First-principles data

HgK<sub>2</sub>Te<sub>2</sub> in I4/mmm was studied in r²SCAN+rVV10, where its volume per atom equals 44.5 Å³/atom.
Within r2SCAN, Al<sub>2</sub>MoLi<sub>3</sub> in P4/nmm (ISPIN = 1) is found to have a volume per atom of 17.7 Å³/atom.
Within PBE, Zn<sub>2</sub>Mn<sub>2</sub>N in I4/mmm is found to have a volume per atom of 12.0 Å³/atom.
ScGdGe in I4/mmm was studied in r2SCAN, where its volume per atom equals 23.6 Å³/atom.
Li6Rh2ZnGe in Amm2 was studied in PBE, where its volume per atom equals 15.1 Å³/atom.
Within r2SCAN, Sc3Al in P63/mmc is found to have a volume per atom of 21.8 Å³/atom.
TiCaBaO<sub>4</sub> in Cmcm was studied in r2SCAN, where its volume per atom equals 16.1 Å³/atom.
MnCu<sub>3</sub>O<sub>6</sub> in P-3m1 was studied in r²SCAN+U, where its volume per atom equals 11.6 Å³/atom.